Relaxed structures from a DFT study of interstitial He at the Si core of the Frank partial of vacancy type in SiC (P63mc)

They can include metastable forms and reference structures, such as a clean host or a free molecule. Learned potentials proposed many of the starting structures, and made any amorphous part.

The defect in the dipole's cell (C360HeSi360, charge -2), relaxed in r2SCAN:
721
Lattice="15.9459 -19.0004 0.0069 16.0182 19.0004 0.1043 0 0 12.3107" pbc="T T T"
Si 21.267 -10.883 0.046
C 15.935 -9.069 0.033
Si 19.469 -8.438 0.047
C 14.188 -6.485 0.046
C 21.25 -8.997 0.052
Si 24.798 -8.03 0.067
C 19.467 -6.556 0.064
Si 15.973 -5.928 0.061
Si 21.22 -5.877 0.07
C 16.015 -4.06 0.089
C 21.216 -4.025 0.086
C 10.701 -3.707 0.063
Si 17.779 -3.439 0.09
Si 22.949 -3.353 0.096
Si 12.54 -3.334 0.092
C 17.849 -1.568 0.113
C 23.033 -1.507 0.122
Si 16.117 -0.934 0.13
Si 21.295 -0.933 0.128
C 28.185 -0.253 0.11
C 16.107 0.93 0.149
Si 19.556 1.539 0.14
C 8.988 2.869 0.117
C 14.291 3.414 0.143
C 19.503 3.411 0.109
Si 10.733 3.751 0.145
Si 21.277 3.946 0.098
Si 16.035 4.057 0.125
C 10.691 5.61 0.11
Si 7.122 5.75 0.067
C 16.012 5.932 0.105
Si 12.46 6.382 0.109
Si 17.778 6.565 0.095
C 7.131 7.657 0.066
C 12.469 8.261 0.093
C 17.77 8.46 0.082
Si 10.662 8.693 0.087
Si 15.995 9.08 0.086
C 10.663 10.574 0.072
C 12.68 -1.509 0.167
Si 10.972 -0.867 0.222
C 21.304 0.901 0.158
Si 14.38 1.553 0.179
C 11.035 0.921 0.279
Si 9.217 1.027 0.392
Si 6.355 0.23 1.23
C 7.994 -3.32 1.41
Si 4.457 -2.307 1.431
C 4.498 -0.357 1.361
C 16.802 -16.748 1.494
C 18.63 -14.197 1.531
C 13.25 -14.03 1.522
Si 15.043 -13.484 1.529
C 9.734 -11.1 1.53
Si 13.292 -10.817 1.547
C 7.944 -8.393 1.505
Si 11.512 -8.147 1.543
C 6.162 -5.679 1.483
Si 7.966 -5.228 1.467
C 2.63 -2.903 1.464
Si 0.809 0.326 1.464
C 25.314 0.409 1.499
C 6.354 2.287 1.485
Si 2.675 2.88 1.485
Si 20.413 -13.516 1.553
C 15.05 -11.564 1.55
C 20.406 -11.587 1.577
Si 18.611 -10.995 1.567
C 18.596 -9.098 1.582
C 13.267 -8.924 1.559
C 23.925 -8.745 1.605
Si 16.827 -8.455 1.578
Si 22.116 -8.307 1.597
C 16.834 -6.568 1.598
C 22.11 -6.446 1.606
C 11.513 -6.264 1.557
Si 18.6 -5.939 1.605
Si 13.332 -5.83 1.587
Si 23.861 -5.719 1.612
C 18.624 -4.07 1.626
C 13.386 -3.981 1.627
C 23.832 -3.915 1.617
Si 15.17 -3.416 1.633
Si 20.372 -3.41 1.629
Si 9.811 -3.011 1.605
Si 25.463 -2.952 1.612
C 29.116 -2.927 1.609
Si 24.177 -1.083 1.57
C 30.939 -0.3 1.601
Si 27.233 0.506 1.617
C 27.397 2.521 1.602
Si 29.209 3.027 1.609
Si 8.039 3.312 1.631
C 22.114 3.333 1.635
Si 23.915 3.727 1.574
Si 18.653 4.045 1.649
C 8.034 5.222 1.618
C 23.95 5.608 1.591
C 18.646 5.925 1.632
Si 25.762 5.996 1.626
Si 9.781 6.104 1.642
Si 15.129 6.539 1.642
Si 20.429 6.484 1.621
C 9.801 7.987 1.628
Si 7.985 8.379 1.607
C 15.124 8.427 1.628
C 20.422 8.376 1.614
Si 23.997 8.711 1.614
Si 13.331 8.951 1.629
Si 18.662 9.068 1.618
C 13.317 10.851 1.615
C 18.643 10.971 1.608
Si 11.507 11.318 1.609
Si 22.202 11.407 1.605
Si 16.86 11.633 1.61
C 11.489 13.236 1.6
C 16.842 13.556 1.6
Si 13.216 14.102 1.604
Si 18.638 14.172 1.589
Si 14.981 16.763 1.592
C 15.26 -1.553 1.669
C 20.438 -1.556 1.657
Si 13.538 -0.912 1.702
Si 18.701 -0.937 1.659
C 13.556 0.929 1.73
C 18.677 0.925 1.667
Si 16.951 1.561 1.678
C 11.677 3.326 1.694
C 16.895 3.439 1.662
Si 13.41 3.994 1.679
C 13.373 5.846 1.651
C 9.942 -1.177 1.791
Si 11.821 1.51 1.791
Si 22.195 1.463 1.768
C 8.758 -0.068 2.042
C 7.281 -0.563 2.613
Si 7.177 -2.513 2.905
Si 3.573 0.305 2.938
C 14.063 -16.689 3.041
Si 15.885 -16.097 3.039
Si 8.845 -7.855 3.044
C 8.828 -5.953 3.023
Si 5.311 -4.952 3.015
C 5.345 -3.006 2.979
C 1.735 -0.324 2.987
Si 24.41 1.245 3.025
C 3.597 2.238 3.014
Si 5.41 2.909 3.034
C 15.926 -14.169 3.063
Si 17.72 -13.555 3.073
Si 12.389 -13.298 3.064
C 17.722 -11.636 3.099
C 12.391 -11.379 3.079
Si 15.946 -10.967 3.094
Si 21.267 -10.884 3.124
Si 10.639 -10.573 3.07
C 15.935 -9.072 3.11
C 21.251 -9 3.131
C 10.6 -8.677 3.075
Si 14.176 -8.363 3.103
Si 19.471 -8.435 3.125
Si 24.8 -8.037 3.148
C 14.188 -6.485 3.124
C 19.473 -6.55 3.141
C 24.8 -6.174 3.148
Si 15.973 -5.928 3.139
Si 21.23 -5.866 3.146
Si 10.655 -5.573 3.095
Si 26.513 -5.242 3.15
C 10.7 -3.707 3.14
Si 22.979 -3.313 3.146
C 26.48 -3.315 3.148
Si 28.159 -2.317 3.148
C 23.13 -1.427 3.134
Si 29.981 0.355 3.138
C 24.727 3.079 3.108
Si 26.552 3.308 3.141
C 5.391 4.873 3.085
Si 7.122 5.75 3.145
Si 23.089 6.3 3.138
C 7.131 7.656 3.144
C 23.082 8.188 3.148
C 10.666 10.57 3.149
C 21.305 10.838 3.144
Si 19.54 11.58 3.145
C 14.146 13.5 3.145
C 19.527 13.503 3.131
Si 15.928 14.192 3.139
C 15.908 16.118 3.13
Si 17.731 16.752 3.109
C 16.014 -4.059 3.167
C 21.237 -4.007 3.158
Si 17.778 -3.437 3.168
Si 12.539 -3.334 3.17
C 17.843 -1.567 3.193
C 12.678 -1.509 3.244
Si 16.114 -0.932 3.209
Si 21.33 -0.905 3.182
C 28.105 -0.273 3.153
C 16.109 0.932 3.223
C 21.211 0.911 3.245
Si 19.519 1.541 3.217
C 8.988 2.869 3.195
C 14.29 3.414 3.22
C 19.494 3.416 3.186
Si 10.733 3.751 3.223
Si 21.269 3.959 3.173
Si 16.034 4.056 3.201
C 26.615 5.246 3.16
C 10.691 5.61 3.188
C 21.285 5.833 3.16
C 16.012 5.932 3.182
Si 12.461 6.381 3.187
Si 17.778 6.565 3.171
C 12.471 8.259 3.171
C 17.771 8.461 3.159
Si 10.664 8.69 3.165
Si 21.327 8.94 3.151
Si 15.995 9.08 3.163
C 15.975 10.983 3.152
Si 14.174 11.561 3.153
Si 10.971 -0.867 3.299
Si 14.381 1.553 3.255
C 11.035 0.922 3.357
Si 9.217 1.027 3.469
Si 6.354 0.229 4.308
C 4.497 -0.358 4.44
Si 7.966 -5.229 4.544
C 7.994 -3.321 4.488
C 2.629 -2.903 4.543
Si 4.456 -2.308 4.51
Si 0.795 0.325 4.539
C 16.796 -16.751 4.571
C 18.627 -14.199 4.608
C 13.246 -14.033 4.599
Si 15.038 -13.487 4.606
Si 20.412 -13.518 4.631
C 15.048 -11.567 4.628
C 9.736 -11.1 4.605
Si 18.61 -10.996 4.643
Si 13.29 -10.82 4.622
C 13.265 -8.927 4.635
C 7.944 -8.393 4.582
Si 11.512 -8.147 4.62
C 11.513 -6.264 4.634
C 6.162 -5.68 4.56
C 25.309 0.457 4.575
C 6.354 2.286 4.562
Si 2.671 2.878 4.562
C 20.405 -11.589 4.655
C 18.596 -9.097 4.658
C 23.925 -8.749 4.683
Si 16.827 -8.456 4.654
Si 22.118 -8.306 4.673
C 16.836 -6.568 4.674
C 22.112 -6.442 4.682
Si 18.602 -5.937 4.681
Si 13.332 -5.83 4.665
Si 23.862 -5.708 4.682
C 18.629 -4.068 4.701
C 13.385 -3.981 4.704
C 23.833 -3.896 4.682
Si 15.169 -3.416 4.71
Si 20.382 -3.406 4.699
Si 9.811 -3.011 4.683
Si 25.471 -2.944 4.687
C 29.109 -2.928 4.688
C 15.256 -1.552 4.746
C 20.462 -1.554 4.714
Si 24.2 -1.057 4.653
Si 18.712 -0.936 4.727
C 30.911 -0.303 4.673
Si 27.19 0.53 4.67
C 27.387 2.524 4.679
Si 29.196 3.026 4.685
Si 8.039 3.312 4.709
C 22.107 3.34 4.709
C 16.891 3.44 4.741
Si 23.893 3.773 4.655
Si 18.647 4.047 4.724
C 8.034 5.222 4.696
C 23.943 5.637 4.677
C 13.373 5.846 4.729
C 18.644 5.928 4.711
Si 25.762 5.994 4.697
Si 9.781 6.104 4.72
Si 15.13 6.539 4.72
Si 20.426 6.494 4.698
C 9.802 7.987 4.706
Si 7.985 8.377 4.685
C 15.125 8.426 4.706
C 20.421 8.383 4.692
Si 23.997 8.711 4.69
Si 13.332 8.95 4.707
Si 18.66 9.071 4.696
C 13.319 10.849 4.694
C 18.642 10.973 4.686
Si 11.509 11.313 4.689
Si 22.202 11.406 4.682
Si 16.859 11.634 4.689
C 11.492 13.228 4.683
C 16.84 13.556 4.679
Si 13.213 14.102 4.684
Si 18.637 14.172 4.668
Si 14.971 16.761 4.67
Si 13.536 -0.912 4.78
C 13.556 0.93 4.807
C 18.661 0.924 4.751
Si 22.232 1.459 4.762
Si 16.943 1.561 4.761
C 11.677 3.326 4.772
Si 13.41 3.994 4.756
C 9.943 -1.177 4.869
Si 11.821 1.511 4.869
C 8.759 -0.068 5.12
C 7.281 -0.563 5.691
Si 7.177 -2.513 5.983
Si 3.569 0.305 6.014
C 14.056 -16.687 6.117
Si 15.881 -16.098 6.115
C 15.924 -14.17 6.141
Si 17.719 -13.556 6.15
Si 12.391 -13.294 6.141
Si 10.64 -10.572 6.146
Si 8.845 -7.856 6.122
C 8.828 -5.953 6.101
Si 5.311 -4.952 6.093
C 5.345 -3.006 6.057
C 1.726 -0.324 6.063
Si 24.46 1.259 6.078
C 3.596 2.237 6.09
Si 5.409 2.908 6.111
C 17.722 -11.636 6.176
C 12.392 -11.377 6.157
Si 15.945 -10.968 6.17
Si 21.267 -10.884 6.201
C 15.934 -9.072 6.186
C 21.251 -8.999 6.207
C 10.6 -8.676 6.153
Si 14.176 -8.364 6.18
Si 19.471 -8.435 6.202
Si 24.8 -8.037 6.222
C 19.472 -6.551 6.218
C 14.188 -6.486 6.201
C 24.799 -6.173 6.219
Si 15.973 -5.928 6.215
Si 21.229 -5.868 6.221
Si 10.655 -5.573 6.173
Si 26.513 -5.243 6.227
C 16.014 -4.06 6.243
C 21.236 -4.01 6.232
C 10.701 -3.707 6.218
Si 17.778 -3.438 6.242
Si 12.539 -3.334 6.247
Si 22.975 -3.318 6.215
C 26.479 -3.319 6.226
Si 28.151 -2.31 6.227
C 23.122 -1.434 6.195
Si 21.328 -0.91 6.247
C 28.082 -0.261 6.224
Si 29.965 0.358 6.215
C 24.726 3.105 6.183
Si 26.55 3.323 6.211
Si 21.259 3.969 6.237
C 5.39 4.872 6.162
C 26.617 5.257 6.238
Si 7.122 5.75 6.223
C 21.281 5.842 6.236
Si 23.082 6.319 6.215
Si 17.778 6.566 6.25
C 7.131 7.656 6.222
C 23.079 8.2 6.228
C 12.471 8.26 6.249
C 17.771 8.461 6.238
Si 10.664 8.691 6.243
Si 21.325 8.944 6.23
Si 15.995 9.08 6.242
C 10.666 10.572 6.23
C 21.303 10.84 6.223
C 15.974 10.984 6.23
Si 14.173 11.563 6.231
Si 19.539 11.581 6.223
C 14.143 13.503 6.225
C 19.527 13.503 6.208
Si 15.926 14.193 6.218
C 15.903 16.121 6.208
Si 17.727 16.752 6.187
C 17.843 -1.568 6.261
C 12.679 -1.508 6.323
Si 16.114 -0.933 6.282
C 16.103 0.932 6.304
C 21.247 0.909 6.293
Si 19.529 1.54 6.281
Si 14.377 1.553 6.335
C 8.989 2.869 6.272
C 14.29 3.414 6.299
C 19.49 3.416 6.262
Si 10.734 3.751 6.301
Si 16.034 4.057 6.28
C 10.692 5.61 6.266
C 16.012 5.932 6.261
Si 12.462 6.381 6.265
Si 10.972 -0.867 6.377
C 11.036 0.922 6.435
Si 9.217 1.027 6.547
Si 6.354 0.23 7.384
C 4.497 -0.358 7.516
C 16.798 -16.749 7.646
C 6.162 -5.679 7.638
Si 7.966 -5.229 7.622
C 7.994 -3.321 7.566
C 2.629 -2.903 7.619
Si 4.456 -2.307 7.586
Si 0.792 0.327 7.615
C 6.354 2.286 7.639
Si 2.672 2.879 7.638
C 18.628 -14.198 7.684
C 13.246 -14.029 7.678
Si 15.04 -13.484 7.684
Si 20.413 -13.517 7.708
C 15.049 -11.564 7.706
C 20.406 -11.588 7.732
C 9.737 -11.095 7.683
Si 18.611 -10.996 7.72
Si 13.29 -10.818 7.699
C 18.596 -9.098 7.734
C 13.266 -8.925 7.713
Si 16.827 -8.455 7.73
C 7.944 -8.392 7.662
Si 11.512 -8.147 7.698
C 11.513 -6.264 7.712
Si 13.332 -5.83 7.742
C 23.83 -3.912 7.75
Si 24.172 -1.091 7.712
C 25.273 0.453 7.665
Si 23.889 3.805 7.716
Si 18.638 14.172 7.745
Si 14.967 16.767 7.75
C 23.925 -8.744 7.761
Si 22.116 -8.307 7.75
C 16.834 -6.568 7.751
C 22.11 -6.445 7.759
Si 18.599 -5.94 7.758
Si 23.861 -5.718 7.755
C 18.624 -4.071 7.776
C 13.386 -3.981 7.782
Si 15.171 -3.416 7.787
Si 20.373 -3.413 7.769
Si 9.811 -3.011 7.76
Si 25.462 -2.957 7.76
C 29.101 -2.916 7.77
C 15.261 -1.552 7.824
C 20.439 -1.56 7.772
Si 18.7 -0.937 7.795
C 30.903 -0.297 7.752
Si 27.185 0.555 7.754
C 18.666 0.926 7.821
Si 22.169 1.5 7.831
Si 16.944 1.562 7.836
C 27.382 2.533 7.754
Si 29.198 3.031 7.761
Si 8.039 3.312 7.786
C 16.893 3.44 7.82
C 22.098 3.363 7.776
Si 13.41 3.994 7.835
Si 18.65 4.046 7.803
C 8.034 5.222 7.773
C 23.942 5.654 7.75
C 13.373 5.846 7.807
C 18.646 5.926 7.79
Si 25.764 6.003 7.772
Si 9.781 6.104 7.798
Si 15.13 6.539 7.799
Si 20.427 6.49 7.779
C 9.801 7.988 7.784
Si 7.985 8.38 7.763
C 15.123 8.427 7.784
C 20.422 8.38 7.773
Si 23.996 8.712 7.77
Si 13.33 8.952 7.785
Si 18.661 9.07 7.775
C 13.316 10.853 7.772
C 18.642 10.972 7.764
Si 11.506 11.321 7.771
Si 22.202 11.407 7.76
Si 16.859 11.634 7.766
C 11.484 13.242 7.769
C 16.841 13.557 7.756
Si 13.21 14.108 7.764
C 9.943 -1.177 7.946
Si 13.539 -0.912 7.858
C 13.557 0.93 7.888
Si 11.821 1.51 7.948
C 11.677 3.326 7.851
C 8.759 -0.068 8.197
C 7.281 -0.562 8.768
Si 24.285 1.327 8.986
C 5.345 -3.006 9.134
Si 7.177 -2.513 9.06
C 1.731 -0.322 9.137
Si 3.571 0.306 9.09
C 14.072 -16.672 9.192
Si 15.892 -16.09 9.191
C 15.931 -14.163 9.217
Si 17.724 -13.552 9.226
Si 12.394 -13.289 9.219
C 12.391 -11.374 9.235
Si 15.949 -10.963 9.247
Si 10.64 -10.57 9.225
C 10.601 -8.676 9.232
Si 8.845 -7.855 9.2
C 8.828 -5.953 9.179
Si 5.311 -4.952 9.171
C 23.048 -1.509 9.225
C 3.597 2.239 9.168
Si 5.41 2.909 9.188
C 24.719 3.104 9.243
C 5.391 4.873 9.239
C 17.725 -11.634 9.253
Si 21.267 -10.883 9.279
C 15.935 -9.069 9.263
C 21.25 -8.997 9.286
Si 14.176 -8.362 9.257
Si 19.469 -8.438 9.28
Si 24.797 -8.029 9.304
C 19.467 -6.556 9.296
C 14.188 -6.485 9.278
C 24.793 -6.16 9.304
Si 15.973 -5.928 9.292
Si 21.221 -5.876 9.299
Si 10.655 -5.572 9.251
Si 26.502 -5.222 9.316
C 16.016 -4.059 9.321
C 21.219 -4.024 9.308
C 10.701 -3.707 9.296
Si 17.78 -3.438 9.32
Si 22.953 -3.354 9.275
Si 12.54 -3.334 9.325
C 26.451 -3.277 9.326
Si 28.151 -2.293 9.316
C 17.85 -1.567 9.342
Si 21.289 -0.932 9.303
C 28.075 -0.214 9.331
Si 29.969 0.376 9.302
Si 26.559 3.33 9.286
C 19.497 3.414 9.344
Si 21.271 3.958 9.328
C 26.615 5.257 9.313
C 10.691 5.611 9.344
Si 7.122 5.75 9.3
C 21.286 5.83 9.322
C 16.012 5.932 9.339
Si 23.087 6.307 9.304
Si 12.46 6.382 9.343
Si 17.778 6.565 9.329
C 7.131 7.657 9.299
C 23.082 8.191 9.31
C 12.469 8.261 9.327
C 17.77 8.46 9.316
Si 10.662 8.693 9.321
Si 21.327 8.942 9.31
Si 15.995 9.08 9.319
C 10.662 10.574 9.307
C 21.305 10.838 9.301
C 15.974 10.984 9.308
Si 14.174 11.564 9.308
Si 19.54 11.581 9.3
C 14.146 13.504 9.3
C 19.528 13.503 9.286
Si 15.928 14.194 9.294
C 15.906 16.122 9.282
Si 17.729 16.753 9.262
C 12.68 -1.509 9.4
Si 16.118 -0.933 9.362
C 16.112 0.932 9.385
C 21.221 0.899 9.358
Si 19.514 1.538 9.359
Si 14.382 1.553 9.414
C 8.988 2.869 9.35
C 14.291 3.413 9.377
Si 10.733 3.751 9.379
Si 16.035 4.056 9.359
Si 10.972 -0.867 9.455
He 25.855 -0.837 9.484
C 11.035 0.921 9.513
Si 9.217 1.027 9.625
Si 6.354 0.23 10.462
C 7.994 -3.32 10.643
C 4.497 -0.357 10.593
C 16.802 -16.746 10.725
C 7.945 -8.393 10.739
C 6.163 -5.679 10.716
Si 7.967 -5.228 10.7
C 2.63 -2.902 10.696
Si 4.456 -2.307 10.664
Si 0.803 0.329 10.69
C 23.887 0.725 10.737
C 6.354 2.287 10.717
Si 2.675 2.881 10.716
C 18.63 -14.196 10.762
C 13.268 -14.001 10.755
Si 15.055 -13.468 10.76
Si 20.414 -13.516 10.786
C 15.057 -11.554 10.783
C 20.406 -11.587 10.81
C 9.734 -11.1 10.76
Si 18.611 -10.995 10.798
Si 13.294 -10.815 10.776
C 18.595 -9.099 10.813
C 13.267 -8.923 10.79
C 23.924 -8.744 10.839
Si 16.827 -8.455 10.809
Si 22.118 -8.301 10.829
Si 11.512 -8.147 10.776
C 16.833 -6.568 10.829
C 22.111 -6.435 10.839
C 11.514 -6.264 10.79
Si 18.599 -5.94 10.837
Si 13.332 -5.83 10.82
Si 23.861 -5.69 10.841
C 23.82 -3.866 10.844
Si 9.811 -3.011 10.838
C 29.113 -2.92 10.842
Si 23.872 -1.092 10.836
C 30.923 -0.295 10.825
C 27.444 2.621 10.832
Si 29.241 3.071 10.835
Si 23.917 3.746 10.819
C 23.946 5.614 10.839
Si 7.984 8.38 10.841
C 20.422 8.378 10.85
Si 23.997 8.712 10.849
C 13.316 10.853 10.849
C 18.643 10.972 10.842
Si 11.507 11.32 10.844
Si 22.202 11.407 10.838
Si 16.859 11.634 10.844
C 11.489 13.238 10.838
C 16.842 13.557 10.833
Si 13.214 14.106 10.838
Si 18.638 14.172 10.822
Si 14.977 16.767 10.823
C 18.625 -4.071 10.856
C 13.387 -3.981 10.86
Si 15.171 -3.416 10.865
Si 20.377 -3.415 10.855
Si 25.436 -2.869 10.868
C 15.261 -1.553 10.902
C 20.454 -1.557 10.872
Si 13.539 -0.913 10.935
Si 18.707 -0.94 10.884
C 18.682 0.924 10.913
Si 22.133 1.429 10.893
Si 16.953 1.56 10.921
Si 8.039 3.312 10.864
C 11.677 3.326 10.928
C 22.127 3.296 10.864
C 16.896 3.438 10.898
Si 13.41 3.994 10.912
Si 18.651 4.044 10.883
C 8.034 5.223 10.851
C 13.372 5.846 10.884
C 18.646 5.925 10.868
Si 25.762 5.997 10.852
Si 9.78 6.104 10.875
Si 15.129 6.539 10.876
Si 20.428 6.488 10.859
C 9.8 7.988 10.861
C 15.123 8.427 10.861
Si 13.33 8.952 10.862
Si 18.661 9.069 10.852
C 9.943 -1.178 11.024
Si 27.28 0.662 10.983
C 13.556 0.929 10.964
Si 11.821 1.51 11.025
C 8.759 -0.068 11.275
C 7.281 -0.562 11.845
Si 7.177 -2.513 12.138
Si 25.052 1.186 12.093
Si 5.311 -4.952 12.248
C 5.345 -3.006 12.212
C 1.734 -0.322 12.216
Si 3.573 0.306 12.168
C 3.597 2.239 12.246
C 14.075 -16.676 12.272
Si 15.894 -16.09 12.272
C 15.932 -14.162 12.296
Si 17.725 -13.552 12.306
Si 12.406 -13.279 12.297
C 17.725 -11.633 12.332
C 12.396 -11.368 12.313
Si 15.95 -10.963 12.328
Si 10.64 -10.573 12.304
C 10.6 -8.678 12.309
Si 14.176 -8.362 12.336
Si 8.846 -7.855 12.278
C 8.829 -5.953 12.256
Si 10.655 -5.572 12.328
Si 5.41 2.909 12.266
C 24.78 3.034 12.33
C 5.391 4.873 12.317
Si 17.731 16.753 12.34
C 24.796 -6.161 12.376
Si 26.51 -5.227 12.379
C 26.473 -3.287 12.378
Si 28.173 -2.303 12.384
Si 30.016 0.363 12.382
Si 26.599 3.378 12.382
C 26.628 5.28 12.397
C 21.29 5.822 12.391
Si 23.09 6.299 12.379
C 23.082 8.187 12.385
Si 21.328 8.94 12.386
C 21.305 10.837 12.378
C 15.975 10.984 12.385
Si 14.174 11.562 12.385
Si 19.54 11.58 12.378
C 14.147 13.502 12.377
C 19.528 13.503 12.363
Si 15.929 14.193 12.371
C 15.909 16.121 12.36
